| Formula | Space group | Case | Theory | Remark | Computed direct gap E_g,dir [eV] | experiment |
|---|---|---|---|---|---|---|
| C5H5NTe3 | P-1 | at 4.5 GPa | TASK | - | 0.497 | - |
| tetragonal HgS2TeZn2 | I-4m2 | - | AM05 | - | 0.571 | - |
| β-BeO | - | biaxially strained by +3% in the (100) plane | WC | - | 6.485 | unstrained BeO (P63mc): band gap 10.6 eV |
| AuAgCl6 | P312 | +0.75% biaxial strain in the (0001) plane | DFT-PBEsol | doubtful: the gap is so narrow that the bands may be crossed or inverted | 0.185 | - |